First-principles data

Crystal & Space group & System & Theory & Remark & Result \\
\hline
4H-CSi & - & F$_\text{C}$–Ge$_\text{Si}$ pair, lowest-energy structure taken separately for each charge & HSE06 hybrid DFT & not checked against measurements & ΔE$_{f}$ (q = +1, E$_{F}$ = E$_{VBM}$) at a hydrostatic volume change ΔV/V$_{0}$ = -1.5% 144 meV; ΔE$_{f}$ (q = +1, E$_{F}$ = E$_{VBM}$) at a hydrostatic volume change ΔV/V$_{0}$ = +1.5% -145 meV; strain-induced shift in formation energy under -2% in-plane biaxial strain on (001), q = +1, E$_{F}$ = E$_{VBM}$ 231 meV; strain-induced shift in formation energy under +2% in-plane biaxial strain on (001), q = +1, E$_{F}$ = E$_{VBM}$ -208 meV; strain-induced shift in formation energy for the lowest-energy defect orientation, uniaxial stress along [100], -1% strain, q = +1, E$_{F}$ = E$_{VBM}$ -19 meV; strain-induced shift in formation energy for the lowest-energy defect orientation, uniaxial stress along [100], +1% strain, q = +1, E$_{F}$ = E$_{VBM}$ -80 meV \\
Ge-I & - & Si$_\text{Ge}$–H$_\text{i}$ pair, lowest-energy structure taken separately for each charge & HSE06 hybrid DFT & - & ΔE$_{f}$ (q = +1, E$_{F}$ = E$_{VBM}$) at a hydrostatic volume change ΔV/V$_{0}$ = -1.5% 64 meV; ΔE$_{f}$ (q = +1, E$_{F}$ = E$_{VBM}$) at a hydrostatic volume change ΔV/V$_{0}$ = +1.5% -61 meV; ΔE$_{f}$ at -2% biaxial strain in the (001) plane, lowest-energy defect orientation, q = +1, E$_{F}$ = E$_{VBM}$ 208 meV; ΔE$_{f}$ at +2% biaxial strain in the (001) plane, lowest-energy defect orientation, q = +1, E$_{F}$ = E$_{VBM}$ 69 meV; strain-induced shift in formation energy for the lowest-energy defect orientation, uniaxial stress along [110], -1% strain, q = +1, E$_{F}$ = E$_{VBM}$ 79 meV; strain-induced shift in formation energy for the lowest-energy defect orientation, uniaxial stress along [110], +1% strain, q = +1, E$_{F}$ = E$_{VBM}$ 1 meV \\
wurtzite GaN & No. 186 & F$_\text{N}$–Mg$_\text{Ga}$ pair, lowest-energy structure taken separately for each charge & HSE06 hybrid DFT & not checked against measurements & ΔE$_{f}$ (q = -1, E$_{F}$ = E$_{VBM}$) at a hydrostatic volume change ΔV/V$_{0}$ = -1.5% 136 meV; ΔE$_{f}$ (q = -1, E$_{F}$ = E$_{VBM}$) at a hydrostatic volume change ΔV/V$_{0}$ = +1.5% -141 meV; strain-induced shift in formation energy under -2% in-plane biaxial strain on (001), q = -1, E$_{F}$ = E$_{VBM}$ 3 meV; strain-induced shift in formation energy for the lowest-energy defect orientation, uniaxial stress along [100], -1% strain, q = -1, E$_{F}$ = E$_{VBM}$ -94 meV; strain-induced shift in formation energy for the lowest-energy defect orientation, uniaxial stress along [100], +1% strain, q = -1, E$_{F}$ = E$_{VBM}$ -94 meV \\
θ-Al2O3 & C2/m & Ga on Al's site next to a vacancy of O, in its lowest form at each charge & HSE06 hybrid DFT & not checked against measurements & hydrostatic strain-induced shift in formation energy for charge state q = 0 at ΔV/V = -1.5% -5 meV; hydrostatic strain-induced shift in formation energy for charge state q = 0 at ΔV/V = +1.5% -3 meV; change in defect formation energy at -2% biaxial strain in the (001) plane for charge state 0 -91 meV; change in defect formation energy at +2% biaxial strain in the (001) plane for charge state 0 49 meV; formation energy relative to the unstrained crystal at -1% strain under [100] uniaxial stress, defect charge 0 35 meV; formation energy relative to the unstrained crystal at +1% strain under [100] uniaxial stress, defect charge 0 -42 meV \\
monoclinic O$_{2}$Zr & No. 14 & Nb$_\text{Zr}$–Sr$_\text{Zr}$ pair, lowest-energy structure taken separately for each charge & HSE06 hybrid DFT & the supercell may bias an open shell's anisotropy; not checked against measurements & ΔE$_{f}$ (q = -2, E$_{F}$ = E$_{VBM}$) at a hydrostatic volume change ΔV/V$_{0}$ = -1.5% 203 meV; ΔE$_{f}$ (q = -2, E$_{F}$ = E$_{VBM}$) at a hydrostatic volume change ΔV/V$_{0}$ = +1.5% -190 meV; strain-induced shift in formation energy under +2% in-plane biaxial strain on (001), q = -2, E$_{F}$ = E$_{VBM}$ -530 meV; change in defect formation energy at -1% strain under uniaxial stress along [100], charge state -2, Fermi level at the VBM 132 meV; change in defect formation energy at +1% strain under uniaxial stress along [100], charge state -2, Fermi level at the VBM -138 meV \\
beta-Ga$_{2}$O$_{3}$ & No. 12 & Li$_\text{Ga}$–Zn$_\text{Ga}$ pair, lowest-energy structure taken separately for each charge & HSE06 hybrid DFT & not checked against measurements & ΔE$_{f}$ (q = -1, E$_{F}$ = E$_{VBM}$) at a hydrostatic volume change ΔV/V$_{0}$ = -1.5% 122 meV; ΔE$_{f}$ (q = -1, E$_{F}$ = E$_{VBM}$) at a hydrostatic volume change ΔV/V$_{0}$ = +1.5% -131 meV; strain-induced shift in formation energy under -2% in-plane biaxial strain on (001), q = -1, E$_{F}$ = E$_{VBM}$ 354 meV; strain-induced shift in formation energy under +2% in-plane biaxial strain on (001), q = -1, E$_{F}$ = E$_{VBM}$ -537 meV; change in defect formation energy at -1% strain under uniaxial stress along [100], charge state -1, Fermi level at the VBM 118 meV; change in defect formation energy at +1% strain under uniaxial stress along [100], charge state -1, Fermi level at the VBM -121 meV \\